According to HISS, missing N atom near the interface of an Al₂O₃ film on GaN(0001) (1.5 Å into the GaN from its (0001) gallium-face interface with Al₂O₃ (interface 1)) (remark: one site in one model; a metastable level in HSE06; the defect moves or rebonds away from this site; includes a wider rearrangement of the stack; a lower state of another sort isn't counted; the same calculation in HSE06 missed its lab check) has a transition level above valence band of GaN (+3/+2) of 2.59 eV.

At the HISS level, a vacancy on the Ga site near the interface of HfO₂ and GaN (0001) (6.1 Å deep in GaN from interface 1, the Ga-polar (0001) face of GaN in contact with HfO₂, 4-fold N coordinated) (remark: one site in one model; the defect moves or rebonds away from this site; the same calculation in HSE06 missed its lab check) shows a transition level above valence band of GaN (+4/+3) of 0.76 eV and a transition level above valence band of GaN (+3/0) of 1.24 eV.

According to TASK, a Ga vacancy near the interface of SiO2 on the polar faces of GaN (3.3 Å into the GaN from interface 1, the Ga face, (0001), of GaN against SiO2, at a site bonded to 4 N) (remark: one site in one model; the defect moves or rebonds away from this site; the same calculation in HSE06 missed its lab check) has a transition level above valence band of GaN (+3/+2) of 0.80 eV and a transition level above valence band of GaN (+2/0) of 0.00 eV.

At the TASK level, an interfacial N dangling bond backed by three Ga, with F added, in Si₃N₄ on the polar faces of GaN (1.0 Å into the GaN from its (0001̄) nitrogen-face interface with Si₃N₄ (interface 2)) (remark: one site in one model; a lower structure may be missing; the passivant doesn't stay bonded at the defect; the defect moves or rebonds away from this site; its depth differs with its charge; the same calculation in HSE06 missed its lab check) shows a transition level above valence band of GaN (-1/-2) of 1.09 eV.